compound  symmetry  case  functional  electron affinity [eV]
Sr<sub>2</sub>LuBiO<sub>6</sub>(010) surface  P2<sub>1</sub>/c, No. 14  8.9-Å-thick slab  optB88-vdW  4.6
GaAl2BP4  P3m1  (11-20) surface, 3.7 Å film  r2SCAN  3.8
SrSO3  P21/m  (010) surface, 7.9 Å film  r2SCAN  1.4
Sr2MgBi2  Cmc21  (110) surface, 9.4 Å film  HSE06  2.5